Within LAK on r2SCAN geometries, an In atom (bonded to 5 O; 3.10 Å from the defect) at interstitial H (charge -1; as H on metal; nearest metals Ga at 1.7 Å, Zn at 2.2 Å, In at 2.2 Å, Zn at 2.8 Å and In at 3.1 Å) in amorphous In-Ga-Zn oxide (In:Ga:Zn = 1:1:2) (remark: such values missed their lab check, which had only other elements; a learned potential made the glass; usually not the lowest form at this charge; the sign means little, as η is near 1) is found to have a ¹¹⁵In quadrupolar coupling constant C_Q of -194 MHz.

Within LAK on r2SCAN geometries, an O atom (bonded to 2 Ga and 1 Zn; 3.08 Å from the defect) at interstitial H (charge -1; as H on metal; nearest metals Ga at 1.6 Å, Ga at 2.3 Å, Ga at 2.8 Å, Ga at 2.9 Å and Zn at 3.0 Å) in amorphous oxide of Ga and Zn in the atomic ratio 5:1 (remark: such values missed their lab check; a learned potential made the glass; usually not the lowest form at this charge) is found to have a ¹⁷O quadrupole coupling constant (C_Q) of 6.07 MHz.

The reaction Ta-N + CH3OH → Ta-OCH3 + H-N of one molecule with one Ta-N bond in Ta3N5 in non-crystalline form (at one 1.91 Å bond picked for a low product, with the attacked Ta bonded to 6 N, and the leaving N to 3 Ta at angles of 95° and 112° to the bond, in the product) was studied in r2SCAN+rVV10 (remark: a learned potential made the glass; other bonds change too; the molecule falls apart with no barrier; the attacked bond doesn't fully break), where its d(Ta–N) between the attacked and leaving atoms equals 2.01 angstrom, its separation between the Ta under attack and the incoming molecule's O equals 2.19 angstrom, its distance of the transferred hydrogen atom from the molecule's oxygen atom equals 2.28 angstrom and its N(leaving)–H(transferred) distance equals 1.02 angstrom.

Within harmonic transition-state theory on RPBE//rev-vdW-DF2, the reaction Rh(hfac)(CO)2* + O* → Rh(hfac)(CO)* + CO2* on Rh(111) precovered with 7.6 O per nm² (1.57 nm² cell, hfac: hexafluoroacetylacetonate) (remark: the layer rearranges into a higher form than its reference, and a lower one may exist; the layer has a lower arrangement that the search missed; the search may have missed a lower arrangement of the layer; the barrier may be too low, as DFT didn't follow the whole path; DFT didn't follow the whole path; may be too fast, as any rise to the separated fragments isn't counted) is found to have a log10 of the site-normalized forward rate constant in s⁻¹ at unit coverages, 200 °C of -2.0, a log10 of the site-normalized forward rate constant in s⁻¹ at unit coverages, 300 °C of 0.6 and a log10 of the site-normalized forward rate constant in s⁻¹ at unit coverages, 400 °C of 2.5.

Within PBEsol on HSE06 geometries, an In-on-Hf substitution paired with a N-on-O substitution in m-hafnium oxide (charge +1, spin 1/2, on the O site with 3 Hf at a mean 2.08 Å, about C1 symmetry, nucleus: O with 1 N at 1.39 Å and 3 Hf at 2.24 to 2.29 Å, 1.39 Å from the atom with the most spin) is found to have an a_iso(¹⁷O) of -6.50 MHz, an anisotropic ¹⁷O hyperfine coupling constant b (A∥ = a + 2b) of -22.1 MHz, an e²qQ/h for ¹⁷O of -10.6 MHz and an atomic spin population (Voronoi partitioning) of 0.127 electrons.

ruthenium (space group Fm-3m) (in tension along [110], other stresses relaxed) was studied in r2SCAN (remark: past the first instability in r2SCAN), where its lowest phonon frequency at 5% tensile strain (small-supercell wavevectors, translational modes excluded, negative if imaginary) equals -0.60 THz, its lowest phonon frequency at 7.5% tensile strain (small-supercell wavevectors, translational modes excluded, negative if imaginary) equals -2.46 THz and its lowest phonon frequency at 12.5% tensile strain (small-supercell wavevectors, translational modes excluded, negative if imaginary) equals -4.01 THz.

Within a mean-field microkinetic model on RPBE//rev-vdW-DF2 (worse than guessing on published processes), thermal ALD of W on W(110) from WH2Cp2, then O2, then CH3OH (doses: 10 Pa for 2 s then 100 Pa for 10 s then 100 Pa for 10 s, with 5 s purges) (remark: this model missed its lab check; the precursor already loosens a ligand as it lands; the model has no sink for the precursor's carbon, so any that stays limits growth; saturation is unsure, as dense layers rebuild the surface; self-limited growth) is found to have a net areal density of W atoms added per cycle at 200 °C of 1.1 atoms/nm², a net areal density of W atoms added per cycle at 300 °C of 0.71 atoms/nm² and a net areal density of W atoms added per cycle at 400 °C of 0.74 atoms/nm².

the gas-phase abstraction by CH3 from Ru(cymene)(tmm), giving Ru(cyclo[C(CH(CH2)(CH3))CHCHC(CH3)CHCH])(tmm) and CH4 (cymene: p-cymene, tmm: trimethylenemethane) was studied in r2SCAN-D4//ωB97X-D3(BJ) (remark: the same calculation in ωB97M-V missed its lab check on transition metals' reaction enthalpies), where its ΔHr(T = 298 K) equals -17.8 kJ mol⁻¹.

Within ωB97M-V/SMD//B3LYP-D4 with 12 explicit outer waters, Pb(C2H7NO)(OH)(H2O)⁺ (aq) (seesaw, singlet, ligand bound by 1 alcohol OH and 1 amine N, protonated at coordinated alcohol O; ligand, in any protonation state: ethanolamine) is found to have a total intrinsic atomic orbital (IAO) charge on the outer waters of -0.05 e.

a Ga vacancy near the interface of Si3N4 on the polar faces of Al0.25Ga0.75N (3.2 Å into the Al0.25Ga0.75N from interface 1, the metal face, (0001), of Al0.25Ga0.75N against Si3N4, at a site bonded to 4 N) was studied in HSE06 (remark: one site in one model; the defect moves or rebonds away from this site; this method missed its lab check), where its Fermi-contact term A_iso for N-14, atom of highest spin density, q = +4 equals 31.4 MHz.

Within r2SCAN molecular dynamics, one impact of a neutral 25 eV Ar atom on amorphous SiO2 with Si-CH3 at a density of 4.1 nm⁻² (incident along the normal, on a line that passes 1.54 Å from O 3.2 Å below the top and 1.40 Å from O 5.8 Å below the top, slab at 0 K, depths below the host's highest atom, negative above it) (remark: one trajectory, not a mean; a learned potential made the glass) is found to have a projectile–nearest-atom separation at 36.7 fs of 2.21 angstrom, a projectile–nearest-atom separation at 42.9 fs of 1.94 angstrom, a projectile–nearest-atom separation at 72.2 fs of 1.69 angstrom, a projectile–nearest-atom separation at 106.7 fs of 2.51 angstrom, a projectile–nearest-atom separation at 243.2 fs of 2.43 angstrom and a projectile–nearest-atom separation at 340.7 fs of 2.31 angstrom.

the dissociation of adsorbed SiI2 into adsorbed SiI and I on the Co/Si-terminated CoSi2(110) surface was studied in r2SCAN+rVV10//rev-vdW-DF2 (remark: the same calculation in rev-vdW-DF2 missed its lab check), where its transition-state level on the energy profile, with the gas-phase reactant as zero equals -2.84 eV.

A Zn atom (neighbours O at 1.87, 1.87 and 1.90 Å; nearest metal Zn at 2.74 Å; 3.6 Å from the defect) at interstitial H (charge +1; as a hydroxyl; nearest metals Zn at 2.4 Å, Zn at 2.5 Å, In at 2.6 Å, In at 2.9 Å and Zn at 2.9 Å) in amorphous oxide of In and Zn in the atomic ratio 1:3 was studied in HSE06 ΔSCF on r2SCAN geometries (remark: not checked against measurements; a learned potential made the glass; includes a lasting rearrangement of the glass; without the cell's charged background, about 0.2 eV higher per unit of positive charge), where its EB(Zn 2p) − ⟨EB(Zn 2p, defect-free film)⟩ equals 0.53 eV.

the gas-phase dissociation SbCl2(OtBu)⁻ → SbCl2⁻ + OtBu was studied in ωB97M-V//ωB97X-D3(BJ) (remark: not checked against measurements; a ground state's spin is unsure), where its dissociation energy at 0 K equals 2.77 eV.

Within r2SCAN, a Ga atom (bonded to 4 O; 3.45 Å from the defect) at an O vacancy holding one H (charge -1; as H on metal; the missing O was bonded to 1 In and 2 Ga; nearest metals Ga at 1.8 Å, In at 2.4 Å, Ga at 2.8 Å, In at 3.4 Å and Ga at 3.5 Å) in amorphous 3:2:1 indium-gallium-zinc oxide (remark: such values missed their lab check; a learned potential made the glass; it may ionize in a larger cell; metals trap two of the electrons, and in HSE06 such forms are almost never as stable as charge +1) is found to have a ⁷¹Ga C_Q of -9.5 MHz and an electric field gradient asymmetry parameter of 0.85.

the reaction SiH3Cl* → SiH2Cl* + H* on Ni-terminated δ-Ni2Si(100) (axes b < a < c) precovered with 2.9 PF3 per nm² (1.05 nm² cell) was studied in r2SCAN+rVV10//rev-vdW-DF2 (remark: the same calculation in rev-vdW-DF2 missed its lab check on clean surfaces' barriers; an adsorbed state may be short-lived; it may split as it lands), where its ETS − EIS, with the adsorbed reactant as initial state equals 0.00 eV.

A surface Ir atom (bonded to H and 9 Ir; 1.2 Å below the adsorbate-free surface's top heavy atom; one of 3 alike) beside intact adsorbed Al(NMe2)3 on Ir(111)-(2×2) with 0.25 ML of O in fcc sites (coverage 0.98 per nm²) was studied in r2SCAN+rVV10, where its Ir-H bond distance equals 1.83 angstrom, its min. Ir-Ir bond distance equals 2.70 angstrom and its longest Ir-Ir bond distance equals 2.73 angstrom.

Within r2SCAN, an O atom (bonded to 3 In; 3.33 Å from the defect) at interstitial H (charge -1; as a hydroxyl; nearest metals In at 2.6 Å, In at 2.7 Å, In at 2.8 Å, In at 3.5 Å and In at 3.6 Å) in am-In2O3 (remark: such values missed their lab check; a learned potential made the glass; the structure isn't a minimum in HSE06; it may ionize in a larger cell; metals trap two of the electrons, and in HSE06 such forms are almost never as stable as charge +1; includes a lasting rearrangement of the glass) is found to have a ¹⁷O quadrupole coupling constant (C_Q) of 4.95 MHz and an electric field gradient asymmetry parameter of 0.17.

A Si atom (bonded to 2 N and 2 C) of intact adsorbed SiMe2(NMe2)2 on uncovered (111) face of aluminum (coverage 0.91 per nm²) was studied in r2SCAN on r2SCAN+rVV10 geometries (remark: the hole is probably overscreened in this small cell), where its Si Bader charge (core-hole state, incl. hole charge) equals 2.29 e and its ΔN_Bader of the adsorbate (core-hole state minus ground state, overestimates charge transfer) equals 0.36.

Within PBEsol on HSE06 geometries, a Nb substitutional in germanium (at the measured lattice, charge -1, spin 1, about Td symmetry) is found to have a sum of Ge atomic spin populations of 0.60 electrons and a sum of Nb atomic spin populations of 1.40 electrons.

the elementary step Si2Cl6* → 2 SiCl3* on a tetragonal MoSi2(112) slab with Si termination and 4.8 Br/nm² preadsorbed (1.24 nm² cell) was studied in RPBE//rev-vdW-DF2 (remark: the surface itself rearranges; the layer rearranges into a higher form than its reference, and a lower one may exist; the barrier may be too low, as DFT didn't follow the whole path; DFT didn't follow the whole path), where its transition-state level on the energy profile, with the gas-phase reactant as zero equals 4.96 eV.

A Tc-on-Al substitution in alpha-alumina (in its lowest form at each charge) was studied in DD-r2SCAN (remark: the supercell may bias an open shell's anisotropy; not checked against measurements), where its lowest principal elastic dipole moment at charge +1 and EF = Ev (positive sign: defect expands the lattice) equals 9.5 eV, its elastic dipole tensor, middle principal component, q = +1, EF at VBM, positive if the defect expands the lattice equals 9.5 eV and its maximum principal elastic dipole, charge +1, EF − E_VBM = 0 (positive for expansion) equals 16.9 eV.

A Be-on-Ga substitution paired with a Mn-on-Ga substitution in gallium nitride (charge +1, spin 1, about Cs symmetry, nucleus: Mn with 4 N at 1.72 to 1.84 Å, part of the defect and with the most spin) was studied in r2SCAN on HSE06 geometries (remark: transition-metal guests' couplings missed their lab check; the orbital term is left out, and may be large), where its isotropic ⁵⁵Mn HFC a_iso equals -61.3 MHz and its dipolar part T of the ⁵⁵Mn hyperfine interaction (A∥ = a_iso + 2T) equals -23.9 MHz.

A W vacancy defect paired with a H interstitial defect in 2H-tungsten disulfide (space group P6_3/mmc) (2H polytype, at the measured lattice, charge -1, Cs symmetry, local vibrational mode: the highest of 3, mainly a stretch of S-H) was studied in r2SCAN (remark: the ground state's spin is unsure), where its fraction of the mode's kinetic energy localized on the defect's H atom equals 0.97, its mode kinetic energy fraction on S at 1.35 Å from the defect's H equals 0.03 and its vibration angle of the defect's H atom with respect to the c-axis equals 42 deg.